{"compound": "In2AlGaN4", "space_group": "No. 6", "method": "LDA", "density [g/cm³]": 6.241, "mean distance to the nearest neighbour [Å]": 1.951, "lattice constant a [Å]": 5.315, "lattice constant b [Å]": 3.293, "lattice constant c [Å]": 5.813, "β of the conventional cell [°]": 90.23}
{"compound": "Zr2W2C3", "space_group": "No. 160", "method": "vdW-DF-C09", "density of states within about 0.4 eV of the Fermi level [states/eV per atom]": 0.387}
{"compound": "Ga2Al3P2As3(0 1 0)", "space_group": "No. 8", "system": "film thickness 7.9 Å", "method": "PBE+D3", "remark": "doubtful: it includes the strain energy of another functional's geometry", "surface energy [J/m2]": 0.89}
{"compound": "2H-tin disulfide", "space_group": "No. 164", "system": "Hf-on-Sn substitution, biaxial ε∥ = -2.4% on (0001), doping level 1/9", "method": "PBE+D3(BJ)", "substitution energy [eV]": -2.85}
{"compound": "CuInSSe", "space_group": "No. 160", "system": "Pb-on-In substitution, 1/7 substitution", "method": "GGA-PBE", "substitution energy [eV]": 0.74}
{"compound": "tetragonal silicon disulfide", "method": "PBEsol0", "calculated widest gap near the Fermi level [eV]": 4.841, "calculated gap between filled and empty levels [eV]": 4.841}
{"compound": "rock-salt lead selenide(0 0 1)", "space_group": "No. 225", "system": "film thickness 9.2 Å", "method": "GGA-PBE", "ionization energy [eV]": 4.24}
{"compound": "GaBS2", "space_group": "No. 187", "system": "neutral Ga antisite on the B site, 32-atom supercell", "method": "rev-vdW-DF2", "largest shift of a host atom [Å]": 0.299}
{"compound": "columbite titanium dioxide(0 1 0)", "system": "film thickness 11.2 Å", "method": "GGA-PBEsol", "ionization energy [eV]": 7.11, "experimental value": "TiO2 (anatase, I41/amd): ionisation energy 7.3 eV (valence band maximum relative to vacuum)"}
{"compound": "MgZnO2", "space_group": "P3m1", "system": "(11-20) surface, 9.8 Å film", "method": "GGA-PBE", "electron affinity [eV]": 3.25}
{"compound": "HfZr3Ti2N6", "space_group": "No. 8", "system": "neutral Ti antisite on the Zr site (site 1 of 3), 36-atom supercell", "method": "GGA-PBEsol", "density of states within about 0.4 eV of the Fermi level [states/eV per atom]": 0.393}
{"compound": "ScIn3N4", "space_group": "P4/mmm", "system": "neutral In-on-Sc antisite, under -3% of biaxial strain in the (001) plane, 32-atom cell, from the pure elements", "method": "GGA-PBE", "remark": "doubtful: it includes the strain energy of another functional's geometry", "formation energy [eV]": 4.32}
{"compound": "tantalum diselenide", "system": "sheet", "method": "LDA", "remark": "doubtful", "density of states within about 0.4 eV of the Fermi level [states/eV per atom]": 0.644}
{"compound": "Mo3CrN4", "space_group": "P-3m1", "system": "neutral N interstitial, 32-atom cell", "method": "GGA-PBE", "remark": "doubtful", "largest shift of a host atom [Å]": 0.453}
{"compound": "TaW2N3", "space_group": "P-62m", "system": "(10-10) surface, 17.3 Å film", "method": "GGA-PBE", "density of states within about 0.2 eV of the Fermi level [states/eV per atom]": 0.481}
{"compound": "Cr2I2ClBr3", "system": "sheet", "method": "MS2", "largest spin moment on one atom [μB]": 2.756}